Calculated properties

r2SCAN+rVV10 gives CrN(100) covered by BaSiO3(001) a work of separation of 0.94 J/m², a shortest distance across of 2.07 Å and an interface dipole of -1.67 eV.
r2SCAN+rVV10 gives V3Sn(100) covered by NiGe(001) a work of separation of 3.18 J/m², a shortest distance across of 2.44 Å and a contact potential of 0.83 eV.
r2SCAN+rVV10 predicts that Cu3TaS4(110) covered by ZnTe(110) has a work of separation of 0.57 J/m², a shortest distance across of 2.34 Å and an interface dipole of -0.69 eV.
r2SCAN+rVV10 gives LuIr2(100) covered by ErAs(100) a work of separation of 2.24 J/m², a shortest distance across of 2.39 Å and a contact potential of -0.75 eV.
r2SCAN+rVV10 gives GeS(001) covered by Mg3P2O8(011) a work of separation of 0.20 J/m², a shortest distance across of 2.79 Å and an interface dipole of 0.08 eV.
r2SCAN+rVV10 gives SrN6(001) covered by Pa(110) (remark: this method failed a lab check: work of separation) a work of separation of 3.58 J/m².
r2SCAN+rVV10 predicts that Pm-3m NiAl(110) on Pm-3m CuAu3(110) has a work of separation of 3.09 J/m², a shortest distance across of 2.62 Å and a contact potential of -0.24 eV.
r2SCAN+rVV10 gives the Cu(001)–YAlO3(100) (orthorhombic perovskite structure) interface (remark: this method failed a lab check: a work of adhesion's change between two substrates) a work of separation of 1.26 J/m², a work of adhesion (at most twice the metal's surface energy) of 1.26 J/m² and a contact angle of 112 degrees.